Computed values

CaF₄Sr (P4/nmm) by DFT-PBEsol -> heat of formation -3.99 eV/atom
BGaN₂ (R3m) by PET-OMat-S (machine-learned potential) -> heat of formation -0.48 eV/atom
Al₄TaTi (Amm2) by MACE-MPA-0 (machine-learned potential) -> heat of formation -0.35 eV/atom
AlBi₂MnO₆ (I4/m) by DFT (LDA) -> heat of formation -2.03 eV/atom
CCrNTi (Cm) by PET-OMat-S (machine-learned potential) -> heat of formation -0.75 eV/atom
CdMg₂O₃ (Immm) by DFT-PBE -> heat of formation -2.08 eV/atom
Co₃PtSi₄ (R3) by DFT-PBEsol -> heat of formation -0.62 eV/atom
Zr3Al (P63/mmc) by DFT (LDA) (remark: doubtful: it includes the strain energy of another functional's geometry) -> heat of formation -0.29 eV/atom
In2AlAs3 (P-3m1) by DFT-PBE (remark: doubtful: it includes the strain energy of another functional's geometry) -> heat of formation -0.08 eV/atom
CSn (P3m1) by SevenNet-l3i5 (machine-learned potential) (remark: doubtful: it includes the strain energy of another functional's geometry) -> heat of formation 1.35 eV/atom
In₅Sn₇ (I4mm) by LAK (remark: doubtful: it includes the strain energy of another functional's geometry) -> heat of formation 0.21 eV/atom
Al₂LuO₆Sc (I4̄2m) by DFT-PBEsol -> heat of formation -3.23 eV/atom
FeCoNi (I4mm) by DFT-PBEsol -> heat of formation 0.01 eV/atom
Br₂InP₂V (Pm) by DFT (LDA) (remark: doubtful: it includes the strain energy of another functional's geometry) -> heat of formation -0.40 eV/atom
CuNi (P6̄m2) by DFT-PBE -> heat of formation 0.03 eV/atom
CoCu (P6̄m2) by DFT-r2SCAN (remark: doubtful: it includes the strain energy of another functional's geometry) -> heat of formation 0.11 eV/atom
HfZrSi2 (Cmmm) by DFT-PBE -> heat of formation -0.51 eV/atom
rock-salt AgBr by PET-OMat-S+D3(BJ) (machine-learned potential) -> heat of formation -0.49 eV/atom [measured: formation enthalpy -99.5 kJ/mol (cubic, 293 K)]
PtS₄V (P2/m) by MACE-MPA-0 (machine-learned potential) (remark: doubtful: it includes the strain energy of another functional's geometry) -> heat of formation -0.47 eV/atom
AlAsInSb (R3m) by DFT-PBEsol -> heat of formation -0.14 eV/atom
InGaAs2 (P3m1) by DFT-PBE -> heat of formation -0.26 eV/atom
InN₂Sc (R3̄m) by PET-MAD-S 1.6 (machine-learned potential) -> heat of formation -1.08 eV/atom
Fe₂MnPd₈Pt (Pmm2) by PET-OMat-S (machine-learned potential) -> heat of formation -0.17 eV/atom
Hf₂O₈SiSn (Pm) by SevenNet-0+D3(BJ) (machine-learned potential) -> heat of formation -2.87 eV/atom